the Al(CH₃)₂Cl* → Al(CH₃)₂* + Cl* step on RuAl(100) with Al termination and 5.6 Cl per nm² preadsorbed (1.07 nm² cell) was studied in harmonic transition-state theory on rev-vdW-DF2 (remark: this method missed its lab check on clean surfaces' barriers; the search may have missed a lower arrangement of the layer; only an estimate, as no saddle converged; may be too fast, as any rise to the separated fragments isn't counted), where its log10 of the rate constant of the forward reaction in s⁻¹ at 200 °C equals 1.5, its log10 of the rate constant of the forward reaction in s⁻¹ at 300 °C equals 3.5 and its log10 of the rate constant of the forward reaction in s⁻¹ at 400 °C equals 4.9.

cyclo[C(CH₃)(SiH₂)CHCHCHCH](ads) → cyclo[C(CH₃)(SiH)CHCHCHCH](ads) + H(ads) on Si-terminated HfSi(210) (axis convention b < c < a) was studied in harmonic transition-state theory on r2SCAN+rVV10//rev-vdW-DF2 (remark: the same calculation in rev-vdW-DF2 missed its lab check on barriers), where its log10 of the rate constant of the forward reaction in s⁻¹ at 200 °C equals 10.6, its log10 of the rate constant of the forward reaction in s⁻¹ at 300 °C equals 11.3, its log10 of the rate constant of the forward reaction in s⁻¹ at 400 °C equals 11.7 and its log10 k_b (s⁻¹ per site, unit coverages) at 300 °C equals 10.4.